Simulation summary

We ran r2SCAN meta-GGA on ordered BaGaAlSe3.5S0.5 [Cm] and found that its mean electronic relative permittivity is 4.974 and its long-wavelength refractive index (mean over directions) is 2.230.
When ordered Mg0.5Cd0.25Zn0.25S [Amm2] is calculated with DFT (PBEsol), the mean electronic relative permittivity is 5.079 and the long-wavelength refractive index (mean over directions) is 2.254.
When AgYSr2Se4 [P2/m] is calculated with r2SCAN+D3(BJ), the mean electronic relative permittivity is 6.048 and the long-wavelength refractive index (mean over directions) is 2.459.
We ran DFT (PBEsol) on Ga3AlGeO8 [Cm] and found that its mean electronic relative permittivity is 3.788 and its long-wavelength refractive index (mean over directions) is 1.946.
When ZrMg2S4 [C2/m] is calculated with DFT (PBEsol) (remark: doubtful), the mean electronic relative permittivity is 6.788 and the long-wavelength refractive index (mean over directions) is 2.605.
We ran DFT (PBEsol) on Ba3AsCl3 [Pm-3m] (remark: doubtful) and found that its mean electronic relative permittivity is 5.431 and its long-wavelength refractive index (mean over directions) is 2.330.
When ordered Cd0.5Hg0.5InF5 [P-1] is calculated with SG4, the mean electronic relative permittivity is 2.536 and the long-wavelength refractive index (mean over directions) is 1.593.
We ran r2SCAN meta-GGA on Mg3Rb2CsH9 [R3m] and found that its mean electronic relative permittivity is 3.197, its long-wavelength refractive index (mean over directions) is 1.788 and its birefringence (extraordinary less ordinary index) is 0.015.
When Ga5ScN6 [Cm] is calculated with DFT (PBEsol), the mean electronic relative permittivity is 6.252 and the long-wavelength refractive index (mean over directions) is 2.500.
When AlCsS2 [Ama2] is calculated with EV93, the mean electronic relative permittivity is 2.986 and the long-wavelength refractive index (mean over directions) is 1.728.
When CaSr2SbBr3 [P4/mmm] is calculated with DFT (PBEsol), the mean electronic relative permittivity is 5.095 and the long-wavelength refractive index (mean over directions) is 2.257.
When InCdTlBr6 [P312] is calculated with DFT (PBEsol), the mean electronic relative permittivity is 4.229 and the long-wavelength refractive index (mean over directions) is 2.057.
When CuAuCs4As2 [C2/m] (pressurized to 6 GPa) is calculated with r2SCAN meta-GGA (remark: doubtful), the mean electronic relative permittivity is 7.709 and the long-wavelength refractive index (mean over directions) is 2.776.
When IrPbKH6 [P3m1] is calculated with DFT-LDA, the mean electronic relative permittivity is 5.659, the long-wavelength refractive index (mean over directions) is 2.379 and the birefringence (extraordinary less ordinary index) is -0.557.
We ran DFT (PBEsol) on AlAgTe2 [I-42d] ((110)-plane biaxial strain: +1.6%, cell clamped out of plane) (remark: doubtful) and found that its mean electronic relative permittivity is 9.204 and its long-wavelength refractive index (mean over directions) is 3.034.
We ran DFT (PBEsol) on HgInAlTe4 [I-4] (remark: doubtful) and found that its mean electronic relative permittivity is 10.85, its mean lattice thermal conductivity at 300 K is 1.576 W/(m K), its lattice thermal conductivity across the c axis at 300 K is 1.525 W/(m K), its lattice thermal conductivity along the c axis at 300 K is 1.678 W/(m K), its mean lattice thermal conductivity at 300 K with a single isotope of each element is 1.587 W/(m K) and its long-wavelength refractive index (mean over directions) is 3.293.
We ran DFT (PBEsol) on Al6PAs5 [P3m1] (remark: doubtful: two programs disagree under PBEsol) and found that its mean electronic relative permittivity is 9.309 and its long-wavelength refractive index (mean over directions) is 3.051.
When Ba8Si3GeO16 [Pm] is calculated with DFT (PBEsol), the mean electronic relative permittivity is 3.694 and the long-wavelength refractive index (mean over directions) is 1.922.
When BiYO4 [P2/c] is calculated with DFT (PBEsol) (remark: doubtful), the mean electronic relative permittivity is 6.645, the mean lattice thermal conductivity at 300 K is 3.449 W/(m K), the mean lattice thermal conductivity at 300 K with a single isotope of each element is 3.450 W/(m K) and the long-wavelength refractive index (mean over directions) is 2.578.
When ordered Sr0.5Ca1.5PbSnO6 [P1] is calculated with DFT (PBEsol), the mean electronic relative permittivity is 5.300 and the long-wavelength refractive index (mean over directions) is 2.302.
We ran PBEsol+D3(BJ)-ATM on Ta2O5 [Cmmm] ([001]–[100] shear strain: +3%) and found that its mean electronic relative permittivity is 5.402 and its long-wavelength refractive index (mean over directions) is 2.324. Experiment gives unstrained Ta2O5 (phase not stated) an electronic permittivity of 4.84 (refractive index squared) and a refractive index of 2.27 (at 488 nm).
When K2Zn2STe2 [C2/m] is calculated with DFT (PBEsol), the mean electronic relative permittivity is 5.994 and the long-wavelength refractive index (mean over directions) is 2.448.
When Be2Cd2MgTe5 [I-4m2] ([001]–[110] shear strain: +2.25%) is calculated with r2SCAN+D3(BJ), the mean electronic relative permittivity is 6.726 and the long-wavelength refractive index (mean over directions) is 2.594.
We ran HLE16 on PdRb2F2I2 [Pmm2] (remark: doubtful) and found that its mean electronic relative permittivity is 2.926 and its long-wavelength refractive index (mean over directions) is 1.710.
We ran DFT (PBEsol) on ordered RhBiSe0.75S0.25 [R3] (remark: doubtful) and found that its mean electronic relative permittivity is 32.15 and its long-wavelength refractive index (mean over directions) is 5.670.
When SiC2N4 [Pn-3m] is calculated with HLE16, the mean electronic relative permittivity is 2.329, the long-wavelength refractive index (mean over directions) is 1.526 and the birefringence (extraordinary less ordinary index) is 0.000.
We ran DFT (PBEsol) on half-Heusler SnIrNb (remark: doubtful) and found that its mean electronic relative permittivity is 22.20 and its long-wavelength refractive index (mean over directions) is 4.712.
When Cd5MgSe6 [C222] is calculated with DFT (PBEsol) (remark: doubtful), the mean electronic relative permittivity is 7.191 and the long-wavelength refractive index (mean over directions) is 2.682.
We ran DFT (PBEsol) on TcKRb2O4 [I-4] (pressurized to 2.5 GPa) (remark: doubtful) and found that its mean electronic relative permittivity is 3.535 and its long-wavelength refractive index (mean over directions) is 1.880.
We ran r2SCAN meta-GGA on ordered Hf0.5Zr0.5Si0.5Ge0.5O4 [I-4m2] and found that its mean electronic relative permittivity is 3.927, its long-wavelength refractive index (mean over directions) is 1.982 and its birefringence (extraordinary less ordinary index) is 0.073.
When ordered Zn0.25Cd0.75Te0.75Se0.25 [R3m] is calculated with DFT (PBEsol) (remark: doubtful: two programs disagree under PBEsol), the mean electronic relative permittivity is 9.003 and the long-wavelength refractive index (mean over directions) is 3.001.
When Zn6GeO8 [Fm-3m] is calculated with r2SCAN meta-GGA, the mean electronic relative permittivity is 4.231, the long-wavelength refractive index (mean over directions) is 2.057 and the birefringence (extraordinary less ordinary index) is 0.000.